formula; symmetry; system; functional; result
YbCu₂; Imma; -; r2SCAN; "F_vib(50 K) 21 meV per atom; F_vib(100 K) 15 meV per atom; F_vib(200 K) -10 meV per atom; F_vib(298 K) -47 meV per atom; F_vib(600 K) -206 meV per atom; F_vib(1000 K) -475 meV per atom"
BeSiP₂; I4̄2d; at 600 K; r2SCAN; "median free path of the heat carriers 240 nm; median group velocity of heat-carrying phonons 4.7 km s⁻¹; median lifetime of the phonons responsible for heat conduction 43 ps"
holmium oxysulfide (Ho₂O₂S); P3̄m1; -; r2SCAN; "wavenumber of the most intense infrared band 383 cm^-1; highest infrared intensity among the vibrational modes 1714 km/mol; total integrated IR intensity 3521 km/mol; frequency of the highest polar LO mode 563 cm^-1"
chromium(II) oxide (CrO); Cccm; at 600 K; r²SCAN+U; "phonon thermal conductivity (κ_ph) 20 W/m·K; isotopically pure lattice thermal conductivity 21 W/m·K; lattice thermal conductivity of a polycrystal with 100 nm grains 13 W/m·K; lattice contribution to the thermal diffusivity 6.2 mm²/s; constant-volume volumetric heat capacity ρc_v 3.28 MJ/(m³ K); specific-heat-weighted anharmonic phonon linewidth in percent of frequency 1.9"